First-principles data

Formula, Symmetry, Case, Functional, Remark, Result
pyrite-type GeN2, -, -, MACE-MPA-0 (machine-learned potential), -, V/N 9.1 Å³ per atom
V2BaKO6, Fm-3m, using the KBaTa2O6 cell parameters, r2SCAN, -, nearest-neighbor distance averaged over all atoms 2.189 Å; avg. NN distance at the V site (6 neighbors) 2.021 Å
TaSi2C3, P63mc, -, MS-PBEl, -, ΔE_f 0.02 eV/atom
scheelite WCaO4, -, -, r2SCAN, -, calculated minimum direct band gap 4.604 eV
InGe2SbSe5, P3m1, -, LDA, doubtful: it includes the strain energy of another functional's geometry, ΔE_f -0.26 eV/atom
Ni3CoSi8, Pm-3m, "ε_[110] = -0.75%, uniaxial", r2SCAN, -, ρ 4.996 g/cm3; nearest-neighbor distance averaged over all atoms 2.302 Å; minimum first-shell distance around Si 2.295 Å; longest Si bond length in the first coordination shell 2.324 Å; mean transverse strain ε_trans 0.228 %
GaBa3O, Pm-3m, -, r2SCAN, -, V/N 32.0 Å³ per atom
GaIn2BSbP3, Pmm2, -, optB88-vdW, doubtful: it includes the strain energy of another functional's geometry, ΔE_f -0.05 eV/atom